Compound, Symmetry, Theory, Result
orthorhombic K2CdSi, #63, r2SCAN + SOC, valence-band spin splitting 0.00 meV; coefficient α of the SOC-induced valence-band spin splitting 0.00 eV Å; CB spin splitting 0.00 meV; linear spin-splitting coefficient of the conduction band 0.00 eV Å
hexagonal Au7Al3, #186, r2SCAN, plasma frequency ω_p 4.90 eV; rms electron group velocity at E_F 7.39 ×10⁵ m/s; ρλ 17.4 ×10⁻¹⁶ Ω m²; smallest principal plasma frequency 4.33 eV; largest principal value of ω_p 5.16 eV; resistivity–mean free path product along the best axis 15.9 ×10⁻¹⁶ Ω m²